- MgInCl3 (Pm-3m): r2SCAN+rVV10 with independent particles and G0W0's gap, at 230 nm birefringence at 230 nm (if below the direct band gap) 0.000, refractive index at 230 nm (for photon energies below the direct gap) 2.33